Within r2SCAN meta-GGA, an ultrathin sheet of WS2 (tungsten sulfide) (double layer, interlayer rotation 180°, S at the W top site) is found to have an electron affinity of 3.95 eV. Within PBE+D3(BJ), an ultrathin sheet of InS (indium sulfide) is found to have an electron affinity of 4.52 eV. An ultrathin sheet of Bi2Te3 (bismuth telluride) (bilayer, 180° twist, Te on top of Te) was studied in RPBE+D3, where its electron affinity equals 3.58 eV. An ultrathin sheet of SnS2 (tin sulfide) was studied in PBE+D3(BJ), where its electron affinity equals 5.23 eV. An ultrathin sheet of WSSe (untwisted bilayer, S facing a hollow of the other layer) was studied in vdW-DF-cx (remark: doubtful), where its electron affinity equals 3.41 eV. Within optB88-vdW, an ultrathin sheet of ZrS2 (zirconium sulfide) (two monolayers in the same orientation, sulfur above sulfur) is found to have an electron affinity of 5.75 eV. Within DFT-LDA, an ultrathin sheet of Ge2Sb2S5 is found to have an electron affinity of 5.15 eV. Within BLYP+D3(BJ), an ultrathin sheet of ordered InSe0.5S0.5 (untwisted bilayer, S facing a hollow of the other layer) (remark: doubtful) is found to have an electron affinity of 4.42 eV. An ultrathin sheet of GaS (gallium sulfide) was studied in HSE03, where its electron affinity equals 3.59 eV. Within DFT-LDA, an ultrathin sheet of WO2 (tungsten oxide) (double layer, interlayer rotation 180°, O at the W top site) is found to have an electron affinity of 5.34 eV. Within optB86b-vdW, a sheet of WSTe (two layers, parallel, S over W) (remark: doubtful) is found to have an electron affinity of 3.26 eV. Within LDA+U, an ultrathin sheet of CoO2 (cobalt oxide) (bilayer, 180° twist, O on top of O) is found to have an electron affinity of 7.69 eV. Within PBE+D3(BJ), an ultrathin sheet of ordered GaTe0.5Se0.5 (untwisted bilayer, Se facing a hollow of the other layer) (remark: doubtful) is found to have an electron affinity of 3.87 eV. Within DFT-LDA, an ultrathin sheet of PtSSe (parallel-stacked bilayer, Se on top of S) (remark: doubtful) is found to have an electron affinity of 5.60 eV. Within RPBE+D3(BJ), a sheet of InTe (two layers, parallel, Te over a hollow) (remark: doubtful) is found to have an electron affinity of 3.89 eV. Within PBE0@PBE, an ultrathin sheet of HfSSe (two monolayers in the same orientation, sulfur above sulfur) (remark: doubtful) is found to have an electron affinity of 4.43 eV. An ultrathin sheet of GeSe (parallel-stacked bilayer, Ge on top of Se) was studied in r2SCAN meta-GGA (remark: doubtful), where its electron affinity equals 4.22 eV. Within r2SCAN meta-GGA, an ultrathin sheet of MoSSe (parallel-stacked bilayer, S on top of Se) (remark: doubtful) is found to have an electron affinity of 3.69 eV. Within DFT (PBE), an ultrathin sheet of NiBr2 (nickel bromide) (bilayer, 0° twist, Br over deeper-lying Br) is found to have an electron affinity of 5.18 eV. An ultrathin sheet of BeSiCS was studied in PBE+D3(BJ) (remark: doubtful), where its electron affinity equals 4.46 eV. An ultrathin sheet of SnBiSbTe4 (parallel-stacked bilayer, Te on top of Sb) was studied in rev-vdW-DF2 (remark: doubtful), where its electron affinity equals 4.49 eV. Within optB88-vdW, an ultrathin sheet of InGaSeTe (parallel-stacked bilayer, Te on top of In) (remark: doubtful) is found to have an electron affinity of 4.94 eV. Within r2SCAN meta-GGA, an ultrathin sheet of TiS2 (titanium sulfide) is found to have an electron affinity of 5.79 eV. Within DFT (PBE), an ultrathin sheet of PtS2 (platinum sulfide) (parallel-stacked bilayer, S on top of Pt) is found to have an electron affinity of 4.71 eV.